bare Ru(0001), (cyclopentadienyl)tris(dimethylamido)hafnium adsorbed on a full inhibitor layer of octylphosphonic acid (bound by OctPO3H2 → PC8H18O3* + ½ H2; 5.7 per nm²), 1.57 nm² cell
functional: transition-state theory on optB88-vdW//r²SCAN+rVV10
remark: not checked against measurements; with estimated vibrations
base-10 logarithm of the rate constant for desorption of the intact molecule in s⁻¹ at 150 °C: 12.2

methylated a-SiO2 (SiOCH model) with 2.8 Si-CH3 and 1.4 OH per nm², bis(N,N'-diisopropylacetamidinato)cobalt adsorbed on a full inhibitor layer of (dimethylamino)trimethylsilane (bound by SiMe3(NMe2) + H* → SiC3H9* + C2H7N; 0.7 per nm²), simulation cell cross-section 1.45 nm²
functional: transition-state theory on optB88-vdW//r²SCAN+rVV10
remark: not checked against measurements; one patch of a glass that a learned potential made; the slab may have a lower form; with estimated vibrations
base-10 logarithm of the rate constant for desorption of the intact molecule in s⁻¹ at 150 °C: 6.7
base-10 logarithm of the rate constant for desorption of the intact molecule in s⁻¹ at 250 °C: 9.3
base-10 logarithm of the rate constant for desorption of the intact molecule in s⁻¹ at 350 °C: 11.0

pristine W(110), HfI4 adsorbed on a full inhibitor layer of pyridine (bound by pyridine → C5H4N* + ½ H2; 4.7 per nm²), less one molecule per cell,, simulation cell cross-section 1.48 nm²
functional: transition-state theory on optB88-vdW//r²SCAN+rVV10
remark: not checked against measurements; it binds more strongly between the inhibitors; with estimated vibrations
base-10 logarithm of the rate constant for desorption of the intact molecule in s⁻¹ at 250 °C: 9.6
base-10 logarithm of the rate constant for desorption of the intact molecule in s⁻¹ at 350 °C: 11.1

amorphous HfO2 with 6.7 OH per nm², (cyclopentadienyl)tris(dimethylamido)zirconium adsorbed on a full inhibitor layer of butanethiol (bound by BuSH + OH* → C4H9S* + H2O; 3.3 per nm²), 1.19 nm² cell
functional: transition-state theory on rev-vdW-DF2//r²SCAN+rVV10
remark: not checked against measurements; one patch of a glass that a learned potential made; with estimated vibrations
base-10 logarithm of the rate constant for desorption of the intact molecule in s⁻¹ at 150 °C: 12.3